Calculated properties

| formula | case | method | remark | result |
|---|---|---|---|---|
| Cu2O(100) with 5.6 bridging OH per 100 Å² (model for the native oxide on copper) | reaction Ru(EtCp)2 → C14H17Ru* + H* (by C-H scission, and then H2O leaves to the gas; Ru(EtCp)2 = bis(ethylcyclopentadienyl)ruthenium) at a full inhibitor layer of acetylacetone (enol) (bound by Hacac + OH* → C5H7O2* + H2O; 2.8 per nm²), less one molecule per cell,, 1.43 nm² cell, gas at 10 Pa | transition-state theory on HSE06-D3(BJ)//r²SCAN+rVV10 | not checked against measurements; with estimated vibrations | Arrhenius activation energy referenced to the adsorbed state at 250 °C 1.48 eV; log10 k_fwd (k_fwd in s⁻¹, adsorbed reactant) at 250 °C -0.8; lg(k_rev/s⁻¹), T = 250 °C 4.7; log10 of the reaction probability per surface collision at 250 °C -10.1 |
| amorphous phase of In-Ga-Zn-O with 2:1:1 cation stoichiometry | Ga atom (bonded to 4 O at 1.83 to 1.90 Å) (the lower in coupling of 2 such), defect-free, quenched sample 7 | LAK on r²SCAN geometries | such values missed their lab check; a learned potential made the glass | ⁷¹Ga quadrupole coupling constant (C_Q) 18.6 MHz |
| bare Cu(111) | reaction MoCp2H2 → MoH(C5H5)2* + H* (MoCp2H2 = bis(cyclopentadienyl)dihydridomolybdenum), 0.88 nm² cell | r²SCAN+rVV10 | - | Bader charge of the reacting Cu atom at the transition state 0.04 e; Bader charge of the reacting Mo atom at the transition state 1.28 e; Bader charge of the reacting H atom at the transition state -0.26 e |
| isolated slab with 5 metal-atom layers built from bulk non-polar Pbcn ZrO2 in the (111) orientation | indexed on a 5.0 × 5.6 × 5.2 Å cell, with 4 H2O taken up on each face per 48 Å² cell | r²SCAN on r²SCAN+rVV10 geometries | the same calculation in r2SCAN+rVV10 missed its lab check; the Pbcn crystal isn't quite a minimum | γ_surf (mean of both faces, relative to the crystal and free H2O at 0 K) -0.33 J/m²; ΔE per adsorbed H2O with respect to the clean film (negative when adsorption is favored) -1.246 eV |
| gas-phase B(SiH3)Cl2 fragmentation yielding BCl2 and SiH3 | - | r²SCAN-D4//ωB97X-D3(BJ) | not checked against measurements | bond strength (BDE, 0 K) 3.35 eV |
| the reaction SiH3N(C(CH3)(NCH3))(CH3)* → Me-amd* + SiH3* on Ru(10-15) | Me-amd: N,N'-dimethylacetamidinate | rev-vdW-DF2 | it probably has a faster way to split; further bonds break past the saddle | nitrogen-silicon distance in the activated complex (bond being broken) 2.69 Å; transition-state imaginary-mode wavenumber with immobile slab atoms, sign dropped 254 cm-1; net Bader charge on the adsorbate in the activated complex -0.49 e; zero-point energy contribution to the forward activation barrier -0.08 eV |
| gas-phase dissociative ionization e⁻ + GaCl3(NMe3) → GaCl2(NMe3) + Cl⁺ + 2 e⁻ | - | PBE0-D3(BJ)//ωB97X-D3(BJ) | not checked against measurements | thermochemical threshold E_th(0 K) 17.45 eV |
| the second transition state in the aqueous cleavage of the Ge-O bond of Ge(OH)3-OSi(OH)3 (a cluster model of SiGe's oxide) by F⁻ | 3 further explicit waters, etchant at 1 mol/L, associative path; at this point: Ge-O breaks | ωB97M-V/SMD//B3LYP-D4 | - | WBI(Ge–O_leaving) 0.07; IAO-derived charge of the germanium center 1.81 e; IAO atomic charge on the departing O atom -1.06 e |
| amorphous Si3N4 with 4.3 NH2 and 4.3 NH per 100 Å² of surface | H2 adsorbed on a full inhibitor layer of 1,2,4-triazole (bound by triazole + NH2* → C2H2N3* + NH3; 3.4 per nm²), 1.16 nm² cell, gas at 10 Pa | transition-state theory on HSE06-D3(BJ)//r²SCAN+rVV10 | r2SCAN+rVV10 missed its lab check on layers' densities and losses; one patch of a glass that a learned potential made; the slab has a lower form | log10 of the equilibrium site occupancy (fraction of sites) by the intact molecule at 250 °C, neglecting reactions -8.1 |
| NCC⁻ formation from gaseous HC3N by electron-induced dipolar dissociation with loss of CH⁺ | parent molecule: cyanoacetylene | B2GP-PLYP-D3(BJ)//ωB97X-D3(BJ) | not checked against measurements | thermochemical threshold E_th(0 K) 17.37 eV |
| monoclinic hafnium oxide | complex of the H interstitial and a F atom occupying an O lattice site, on the O site with 3 Hf neighbours at a mean 2.08 Å, net spin 1 μB at charge -1 and 0 μB at charge -2, in a metastable form at charge -2 | DD-r²SCAN | one charge is never the lowest (negative U) | generalized coordinate change ΔQ, charge states -1/-2 2.40 amu^½ Å; maximum atomic displacement between charge states -1 and -2 0.15 Å |
| tetragonal (P42/nmc) ZrO2 with Ca on 3.12% of the cation sites and compensating vacancies on 1.56% of the O sites | clamped to the polar phase's (111) plane at 0% biaxial strain, in its own lowest orientation, one quasi-random Zr31CaO63 cell | HSE06 on r²SCAN+rVV10 geometries | not checked against measurements | calculated bandgap (counting any defect levels) 5.52 eV |
| adsorbed SiF4 on Ni–Si-terminated NiSi(010) (lattice constants ordered b < a < c) | - | detailed balance with unit sticking on r²SCAN+rVV10//rev-vdW-DF2 | the same calculation in rev-vdW-DF2 missed its lab check on binding energies | base-10 logarithm of the desorption rate constant in s⁻¹ at 200 °C 12.5; base-10 logarithm of the desorption rate constant in s⁻¹ at 300 °C 12.8; base-10 logarithm of the desorption rate constant in s⁻¹ at 400 °C 12.9 |
| (101) surface of α-cristobalite SiO2 with a single-silanol density of 4.9 nm⁻² | C atom (in C6H17HfN2O; bonded to 3 H and N; 3.1 Å above the adsorbate-free surface's top heavy atom) of the adsorbed product of the step O-Hf(NEtMe)3* + H2O → O-Hf(NEtMe)2(OH)* + HNEtMe (earlier: Hf(NEtMe)4 binds at O-H and loses NEtMe as HNEtMe), coverage 0.61 per nm² | r²SCAN ΔSCF on r²SCAN+rVV10 geometries | not checked against measurements; the product may have lower forms | C 1s core-electron binding energy (CEBE) relative to that of C with 3 H and one N as bonded neighbors in the free TEMAH molecule 0.33 eV; initial-state term ΔE_init of the C 1s binding-energy shift from C with 3 H and one N as nearest neighbours in Hf(NEtMe)4 vapour 0.67 eV; contribution of final-state effects to the C 1s XPS shift relative to carbon bonded to 3 H and N in gaseous tetrakis(ethylmethylamido)hafnium -0.34 eV |
| gas-phase reaction cyclo[C(CH(CH3)2)CH2CH2C(CH3)CHCH] → cyclo[C(C(CH2)(CH3))CH2CH2C(CH3)CHCH] + H2 | - | ωB97M(2)//PBE0-D3(BJ) | not checked against measurements | ΔH_r(T = 298 K) 111.9 kJ/mol |
| gaseous NiCp(OH) | name: (cyclopentadienyl)(hydroxo)nickel | ωB97M-V//ωB97X-D3(BJ) | spin-contaminated | energy change of the cation on relaxation from the neutral geometry -0.25 eV |